DFT results

inverse spinel nickel aluminate (space group Imma), neutral Al antisite on the Ni site, pure-element reservoirs, 28-atom supercell
functional: HSE06
remark: doubtful: it includes the strain energy of another functional's geometry
defect formation energy: -1.16 eV

Y₃Sc₃In₂N₈ (space group R-3m), O dopant on a N site (site 3 of 4), 1 of 24 replaced
functional: HSE06
theoretical widest gap near the Fermi level: 1.351 eV
theoretical gap between filled and empty levels: 0.000 eV

MgPdAu₆(100) surface (space group I4/mmm), film thickness 8.0 Å
functional: PET-OMAD-S (machine-learned potential)
surface energy: 1.33 J/m2

K₂AgAuS₂(010) surface (space group C2/m), film thickness 12.6 Å
functional: TM
electron affinity: 2.53 eV

Pt₈Al, (100)-oriented slab, thickness ≈ 8 Å, indexed as {110} in the underlying cubic cell, Ni substituted for the outermost Pt
functional: HSE06
theoretical band gap: 0.00 eV

WGeAs(010) surface (space group C2/m), film thickness 6.5 Å
functional: PBEsol
theoretical band gap: 0.00 eV

GaAlNP (space group Pmc21), C substituting for N, 1 in 8
functional: MACE-MPA-0 (machine-learned potential)
substitution energy: 2.38 eV

NbS2 (space group P-6m2), sheet, 2 layers
functional: vdW-DF-C09
work function: 6.12 eV

MgLa₁₂Al₃ (space group P4/mmm), neutral La-site vacancy (site 4 of 5), pure-element reservoirs, 32-atom supercell
functional: r2SCAN
defect formation energy: 1.31 eV

Ga2SiS (space group I-42d), (110) surface, 7.8 Å film
functional: BEEF-vdW
ionization energy: 5.40 eV

TiIrCoGe(100) surface (space group I-4m2), film thickness 5.8 Å
functional: mBEEF
remark: doubtful: it includes the strain energy of another functional's geometry
surface energy: 2.45 J/m2

FrMnSb (space group P4/nmm)
functional: r2SCAN
theoretical widest gap near the Fermi level: 1.010 eV
theoretical gap between filled and empty levels: 1.010 eV

Ag2ClBr (space group Fmm2), (010) surface, 17.7 Å film
functional: PBEsol
ionization energy: 6.04 eV

CoBr2 (space group P-3m1)
functional: LDA+U
largest spin moment on one atom: 2.573 μB
measured: ordered moment = 2.8 μB (hexagonal, for Co, neutron diffraction)

VSe₂H (space group R3m), two-dimensional structure, 5 monolayers
functional: LDA
remark: doubtful
ionization energy: 5.45 eV

In₇GaSe₆S₂ (space group P1), neutral interstitial Ga, pure-element reservoirs, 32-atom supercell
functional: rVV10
remark: doubtful
defect formation energy: 1.07 eV